DFT results

| Crystal | Symmetry | System | Theory | Remark | Result | experiment |
|---|---|---|---|---|---|---|
| Cr4V2O13 | Fmmm, no. 69 | - | PBE+U | - | unit-cell edge length a 3.860 Å; lattice constant b 11.95 Å; unit-cell edge length c 19.21 Å | - |
| NbW3S8 | Pmm2, no. 25 | +3.6% biaxial strain in the (010) plane | r²SCAN+D3(BJ) | - | unit-cell edge length a 3.326 Å; lattice constant b 12.12 Å; unit-cell edge length c 5.767 Å; volumetric mass density 6.434 g/cm³; mean nearest-neighbour (NN) spacing 2.436 Å; distance from sulfur to the closest atom in its first coordination shell 2.417 Å | - |
| GeSi3C6 | Cm | -1.2% biaxial strain in the (010) plane | DFT-r2SCAN | - | unit-cell edge length a 16.17 Å; lattice constant b 2.819 Å; unit-cell edge length c 4.361 Å; volumetric mass density 3.943 g/cm³; mean nearest-neighbour (NN) spacing 1.713 Å; distance from carbon to the closest atom in its first coordination shell 1.537 Å | - |
| La2MnFeO6 | R-3 | +1% uniaxial strain along [0001] | DFT-PBEsol | not the ground state | unit-cell edge length a 5.506 Å; unit-cell edge length c 13.34 Å; volumetric mass density 6.892 g/cm³; mean nearest-neighbour (NN) spacing 2.029 Å; distance from oxygen to the closest atom in its first coordination shell 1.930 Å; maximum first-shell bond length around oxygen 2.021 Å | - |
| Pb2TiNbO6 | P4/mmm, no. 123 | at 20 GPa | DFT-PBE | - | unit-cell edge length a 5.512 Å; unit-cell edge length c 3.919 Å; volumetric mass density 9.081 g/cm³; mean nearest-neighbour (NN) spacing 2.105 Å; distance from lead to the closest atom in its first coordination shell 2.756 Å; maximum first-shell bond length around lead 2.764 Å | - |
| Si2GeSn | P3m1, no. 156 | -1% biaxial strain in the (0001) plane | DFT-PBE | - | unit-cell edge length a 4.074 Å; unit-cell edge length c 6.828 Å; volumetric mass density 4.188 g/cm³; mean nearest-neighbour (NN) spacing 2.477 Å; distance from germanium to the closest atom in its first coordination shell 2.441 Å; maximum first-shell bond length around germanium 2.477 Å | - |
| GeSiO4 | I-4, no. 82 | -1% uniaxial strain along [001] | DFT-PBEsol | - | unit-cell edge length a 5.012 Å; unit-cell edge length c 7.374 Å; volumetric mass density 2.952 g/cm³; mean nearest-neighbour (NN) spacing 1.649 Å; distance from silicon to the closest atom in its first coordination shell 1.631 Å; maximum first-shell bond length around silicon 1.631 Å | - |
| ErS2 | P4/nmm | - | DFT-PBEsol | - | unit-cell edge length a 3.744 Å; unit-cell edge length c 7.949 Å; volumetric mass density 6.897 g/cm³; mean nearest-neighbour (NN) spacing 2.705 Å | - |
| ScNi4As2 | P4_2/mnm, no. 136 | - | DFT-PBE | - | unit-cell edge length a 7.081 Å; unit-cell edge length c 3.758 Å | - |
| L10 NiFe | P4/mmm | at 6 GPa | DFT-PBEsol | - | unit-cell edge length a 2.440 Å; unit-cell edge length c 3.511 Å; volumetric mass density 9.097 g/cm³; mean nearest-neighbour (NN) spacing 2.440 Å; distance from nickel to the closest atom in its first coordination shell 2.440 Å; maximum first-shell bond length around nickel 2.461 Å | NiFe (tetrataenite, P4/mmm) at ambient pressure: a = 2.533, c = 3.582 Å (X-ray diffraction), density 8.275 g/cm³ (calculated from cell) |
| LuAgSe2 | P2_12_12_1, no. 19 | -1.2% uniaxial strain along [100] | DFT-r2SCAN | - | unit-cell edge length a 4.096 Å; lattice constant b 6.828 Å; unit-cell edge length c 13.64 Å; volumetric mass density 7.676 g/cm³; mean nearest-neighbour (NN) spacing 2.732 Å; distance from selenium to the closest atom in its first coordination shell 2.705 Å | unstrained LuAgSe2 (orthorhombic, AgErSe2 type, P212121): density 7.64 g/cm³ (X-ray density) |
| ZrTaSe4 | - | 2D form | DFT-PBE | - | unit-cell edge length a 3.632 Å; lattice constant b 6.311 Å; mean nearest-neighbour (NN) spacing 2.633 Å; separation of the outermost nuclei along the surface normal 3.282 Å; distance from tantalum to the closest atom in its first coordination shell 2.617 Å; maximum first-shell bond length around tantalum 2.629 Å | - |